r2SCAN predicts that TiHf2N3 (Immm, orthorhombic) (remark: without LO-TO splitting) has a highest zone-center phonon frequency of 577 cm-1.
HSEsol+SOC predicts that ordered Mg0.5Zn0.5Te (I-42d, tetragonal) (under biaxial strain of +1% in the (110) plane, other dimensions fixed) (remark: without LO-TO splitting) has a highest zone-center phonon frequency of 257 cm-1.
PET-MAD-S 1.6 (machine-learned potential) gives Be4CdS2Se3 (Imm2, orthorhombic) (remark: without LO-TO splitting) a highest zone-center phonon frequency of 596 cm-1.
MACE-MPA-0 (machine-learned potential) predicts that Zn2Ca2Eu (Cmmm, orthorhombic) (remark: without LO-TO splitting) has a highest zone-center phonon frequency of 165 cm-1.
PET-OMat-S (machine-learned potential) gives Cu2InGaSeTe3 (P1) (at 6 GPa) (remark: without LO-TO splitting) a highest zone-center phonon frequency of 238 cm-1.
PET-OMAD-S+D3(BJ) (machine-learned potential) predicts that CdSb2 (P43212) (remark: without LO-TO splitting) has a highest zone-center phonon frequency of 191 cm-1.
PET-OMat-S (machine-learned potential) gives Ga3Ti4Si5 (Cm, monoclinic) (remark: without LO-TO splitting) a highest zone-center phonon frequency of 370 cm-1.
r2SCAN predicts that Al3Ga2O8 (C2/m, monoclinic) (remark: without LO-TO splitting) has a highest zone-center phonon frequency of 785 cm-1.
GFN1-xTB (tight binding) gives Pb3MgSe2Te2 (R3m) (+2% biaxial strain in the (10-10) plane) (remark: without LO-TO splitting) a highest zone-center phonon frequency of 234 cm-1.
HSE06 gives SrCaAl2 (Amm2) (remark: without LO-TO splitting) a highest zone-center phonon frequency of 314 cm-1.
PBEsol predicts that Re2NbZr (P4/mmm, tetragonal) ([100], [001] shear strain component = +2.25%) (remark: without LO-TO splitting) has a highest zone-center phonon frequency of 282 cm-1.
PBEsol predicts that LaAsTe (P4/nmm, tetragonal) (remark: without LO-TO splitting) has a highest zone-center phonon frequency of 170 cm-1.